Calculated properties

Compound	Space group	Theory	Remark	Result
AgInGa4Te8	C2	PET-MAD-S 1.6 (machine-learned potential)	-	shear modulus (Hill average) 17.60 GPa; Young's modulus (Hill average) 43.96 GPa; Poisson's ratio (Hill average) 0.249
tetragonal copper chromium sulfide (Cu2CrS4)	P-42m	rVV10	-	shear modulus (Hill average) 15.87 GPa; Young's modulus (Hill average) 40.85 GPa; elastic constant C11 106.5 GPa; elastic constant C12 17.44 GPa; elastic constant C13 10.22 GPa
PdNiGe	P-62m	MACE-MPA-0 (machine-learned potential)	-	shear modulus (Hill average) 49.79 GPa; Young's modulus (Hill average) 134.9 GPa; elastic constant C11 219.4 GPa; elastic constant C12 112.7 GPa; elastic constant C13 135.0 GPa; elastic constant C33 188.8 GPa
monoclinic Mg4In2AsPN8	Pm	PET-OMat-S (machine-learned potential)	-	shear modulus (Hill average) 74.40 GPa; Young's modulus (Hill average) 188.1 GPa; highest zone-centre vibration of the computed cell 848.8 cm⁻¹; energy of mixing from Mg2InPN4 and Mg2InAsN4 in the Pmn21 structure 4.415 meV/atom; Poisson's ratio (Hill average) 0.264; longitudinal speed of sound in a polycrystal 7.218 km/s
triclinic Zn2SnGeAsSb3	P1	PET-OMat-S (machine-learned potential)	-	shear modulus (Hill average) 23.86 GPa; Young's modulus (Hill average) 60.69 GPa; highest zone-centre vibration of the computed cell 223.6 cm⁻¹; energy of mixing from Zn2Sn2AsSb3 and Zn2Ge2AsSb3 in the C2 structure 3.142 meV/atom; Poisson's ratio (Hill average) 0.272; longitudinal speed of sound in a polycrystal 3.770 km/s
ScAgCuIn	F-43m	PET-MAD-S 1.6 (machine-learned potential)	-	shear modulus (Hill average) 32.40 GPa; Young's modulus (Hill average) 86.09 GPa; elastic constant C11 101.3 GPa; elastic constant C12 74.86 GPa; elastic constant C44 58.09 GPa; Poisson's ratio (Hill average) 0.329
monoclinic Mg2SnGeN4	Pc	MACE-MPA-0 (machine-learned potential)	-	shear modulus (Hill average) 62.88 GPa; Young's modulus (Hill average) 162.4 GPa; Poisson's ratio (Hill average) 0.291
monoclinic Ti-Ni-Pt-Bi compound Ti3Ni2Pt2Bi4	C2	SevenNet-0+D3(BJ) (machine-learned potential)	-	shear modulus (Hill average) 21.14 GPa; Young's modulus (Hill average) 59.30 GPa; highest zone-centre vibration of the computed cell 245.9 cm⁻¹; energy of mixing from Ti3Pt4Bi4 and Ti3Ni4Bi4 in the I-42m structure -3.458 meV/atom; Poisson's ratio (Hill average) 0.403; longitudinal speed of sound in a polycrystal 3.468 km/s
monoclinic francium rubidium potassium bromide (FrRbK2Br4)	P2/m	r2SCAN	-	shear modulus (Hill average) 6.95 GPa; Young's modulus (Hill average) 17.90 GPa; Poisson's ratio (Hill average) 0.288; longitudinal speed of sound in a polycrystal 2.564 km/s; transverse speed of sound in a polycrystal 1.398 km/s; elastic Debye temperature 134.4 K
tetragonal Ta-Co-Ni-Al compound Ta2CoNi5Al4	I4/mmm	MACE-MPA-0 (machine-learned potential)	-	shear modulus (Hill average) 78.87 GPa; Young's modulus (Hill average) 206.5 GPa; highest zone-centre vibration of the computed cell 350.5 cm⁻¹; energy of mixing from TaCo3Al2 and TaNi3Al2 in the P4/mmm structure 4.140 meV/atom; Poisson's ratio (Hill average) 0.309; longitudinal speed of sound in a polycrystal 5.641 km/s
orthorhombic CuIn2AsTe2	F222	r2SCAN	-	shear modulus (Hill average) 23.84 GPa; Young's modulus (Hill average) 61.94 GPa; Poisson's ratio (Hill average) 0.299; longitudinal speed of sound in a polycrystal 3.786 km/s; transverse speed of sound in a polycrystal 2.026 km/s; elastic Debye temperature 217.5 K
monoclinic ScSb3Se4Te2	Cm	PET-OMat-S+D3(BJ) (machine-learned potential)	-	shear modulus (Hill average) 20.55 GPa; Young's modulus (Hill average) 51.91 GPa; Poisson's ratio (Hill average) 0.263
tetragonal Zr-Zn-Ga compound ZrZnGa2	P4/mmm	PET-OMat-S (machine-learned potential)	-	shear modulus (Hill average) 55.03 GPa; Young's modulus (Hill average) 139.0 GPa; elastic constant C11 166.6 GPa; elastic constant C12 62.63 GPa; elastic constant C13 57.85 GPa; elastic constant C33 190.9 GPa
rhombohedral strontium scandium chromium oxide (Sr3ScCrO6)	R-3c	rigid-ion Morse (force field)	not the ground state	shear modulus (Hill average) 54.38 GPa; Young's modulus (Hill average) 138.0 GPa; elastic constant C11 164.4 GPa; elastic constant C12 65.23 GPa; elastic constant C13 44.91 GPa; elastic constant C33 268.4 GPa
trigonal La-Sc-Ni-Ga compound LaScNi2Ga2	P-3m1	PET-OMat-S (machine-learned potential)	-	shear modulus (Hill average) 25.71 GPa; Young's modulus (Hill average) 70.13 GPa; elastic constant C11 150.1 GPa; elastic constant C12 85.98 GPa; elastic constant C13 53.20 GPa; elastic constant C33 109.3 GPa
tetragonal Pt-Ni-Pd-Cu compound Pt4Ni5PdCu2	I4mm	MACE-MPA-0 (machine-learned potential)	-	shear modulus (Hill average) 79.55 GPa; Young's modulus (Hill average) 210.7 GPa; highest zone-centre vibration of the computed cell 234.7 cm⁻¹; energy of mixing from Pt2Pd3Cu and Pt2Ni3Cu in the P4/mmm structure -2.994 meV/atom; Poisson's ratio (Hill average) 0.324; longitudinal speed of sound in a polycrystal 4.718 km/s
orthorhombic lead tin telluride (PbSn3Te4)	Cmmm	PBEsol	doubtful: differences from other cells or methods may come from unequal k-meshes, smearings or other settings	shear modulus (Hill average) 29.11 GPa; Young's modulus (Hill average) 72.22 GPa
tetragonal Pt-Pd-Cd-Ag compound Pt2Pd12CdAg	I4/mmm	MACE-MPA-0 (machine-learned potential)	-	shear modulus (Hill average) 49.00 GPa; Young's modulus (Hill average) 132.5 GPa; highest zone-centre vibration of the computed cell 192.6 cm⁻¹; Poisson's ratio (Hill average) 0.352; longitudinal speed of sound in a polycrystal 4.167 km/s; transverse speed of sound in a polycrystal 1.992 km/s
cubic Ru-Pd-Ga compound RuPdGa2	Fm-3m	PET-OMat-S (machine-learned potential)	-	shear modulus (Hill average) 47.06 GPa; Young's modulus (Hill average) 128.7 GPa; elastic constant C11 197.5 GPa; elastic constant C12 144.7 GPa; elastic constant C44 69.21 GPa; Poisson's ratio (Hill average) 0.368
orthorhombic Mn-Fe-Co compound Mn3Fe2Co3	Pmm2	MACE-MPA-0 (machine-learned potential)	-	shear modulus (Hill average) 84.04 GPa; Young's modulus (Hill average) 212.8 GPa; highest zone-centre vibration of the computed cell 224.2 cm⁻¹; energy of mixing from Mn3Fe5 and Mn3Co5 in the Pmm2 structure -8.095 meV/atom; Poisson's ratio (Hill average) 0.266; longitudinal speed of sound in a polycrystal 5.495 km/s
monoclinic Ba2SrB2O6	C2/m	SevenNet-l3i5+D3(BJ) (machine-learned potential)	-	shear modulus (Hill average) 33.89 GPa; Young's modulus (Hill average) 88.77 GPa; Poisson's ratio (Hill average) 0.310; longitudinal speed of sound in a polycrystal 5.020 km/s; transverse speed of sound in a polycrystal 2.636 km/s; elastic Debye temperature 357.1 K
orthorhombic Ta-V-Ir-Co compound TaVIrCo2	Cmmm	PET-OMat-S (machine-learned potential)	-	shear modulus (Hill average) 90.60 GPa; Young's modulus (Hill average) 241.1 GPa; highest zone-centre vibration of the computed cell 335.4 cm⁻¹; energy of mixing from Ta2IrCo2 and V2IrCo2 in the P4/mbm structure 23.01 meV/atom; Poisson's ratio (Hill average) 0.331; longitudinal speed of sound in a polycrystal 5.139 km/s
rhombohedral hafnium zirconium titanium nitride (HfZr4Ti2N7)	R3m	SevenNet-l3i5 (machine-learned potential)	-	shear modulus (Hill average) 124.6 GPa; Young's modulus (Hill average) 320.8 GPa; elastic constant C11 408.1 GPa; elastic constant C12 169.8 GPa; elastic constant C13 182.2 GPa; elastic constant C33 378.2 GPa
V4Ru8GaSi3	Pmmm	MACE-MPA-0 (machine-learned potential)	-	shear modulus (Hill average) 115.1 GPa; Young's modulus (Hill average) 302.1 GPa; highest zone-centre vibration of the computed cell 345.2 cm⁻¹; energy of mixing from VRu2Ga and VRu2Si in the P42/mmc structure 1.970 meV/atom; Poisson's ratio (Hill average) 0.313; longitudinal speed of sound in a polycrystal 6.783 km/s